Simulation summary

NiPtS2Br2 (R-3m, rhombohedral) was studied in Boltzmann equation in r²SCAN+rVV10 (remark: without scattering by spins), where its κL,max/κL,min (r2SCAN+vdW, 300 K) equals 50.2, its κ_lat along the lowest-conductivity axis (T = 300 K, BTE, r²SCAN) equals 0.82 W m⁻¹ K⁻¹ and its direction-averaged lattice contribution to the thermal conductivity at room temperature from Boltzmann transport theory at the r2SCAN level equals 27.72 W m⁻¹ K⁻¹.
CsMnP (P4/nmm, tetragonal) (temperature: 300) was studied in Boltzmann equation in r²SCAN+rVV10, where its κL,max/κL,min (r2SCAN+vdW, 300 K) equals 4.2, its mean phonon Γ/ω (r2SCAN+vdW, 300 K) equals 1.1 % and its off-diagonal fraction κOD/κL at room temperature (BTE, r2SCAN) equals 1.00 %.